Task: estimate the DFT (r2SCAN) result for Cu13Li3 (Amm2).
Answer: E_f 0.0 eV atom⁻¹

Task: estimate the r2SCAN+rVV10 result for the (11-1) face of RuSi4P4 (P1).
Answer: E_surf 1.6 J/m²

Q: What does r2SCAN+rVV10 give for ordered Mg0.5Cd0.5Te0.75Se0.25 (Cm)?
A: The theoretical density is 4.75 g/cm³, the E_compound − E_competing phases is 36 meV/atom and the cohesion energy is 2.91 eV atom⁻¹.

Task: estimate the HSE06, without spin-orbit coupling result for Sm2O2Se (P-3m1) (remark: 4f levels left out).
Answer: calculated energy gap of the cell's light-absorbing material 3.11 eV